Task: estimate the PBEsol on HSE06 geometries result for a complex of a carbon dopant on an aluminum site and an oxygen vacancy in corundum (Al2O3) (charge 0, spin 1/2, about C1 symmetry, nucleus: Al with 6 O at 1.81 to 2.03 Å, 2.4 Å from the atom with the most spin) (remark: this charge is never the stable one).
Answer: quadrupole coupling eQVzz/h of ²⁷Al -3.41 MHz and net spin on the atom (in its Voronoi cell) 0.005 electrons

Q: What does r²SCAN give for an O atom (bonded to 1 In, 1 Ga and 2 Zn at 1.87 to 2.26 Å) in InGaZnO4 quenched into the amorphous state at 270 K ps⁻¹ (pristine structure from quench run 2) (remark: such values missed their lab check; a learned potential made the glass; the sign means little, as η is near 1)?
A: The quadrupole coupling C_Q of ¹⁷O is -1.28 MHz and the field-gradient asymmetry η is 0.93.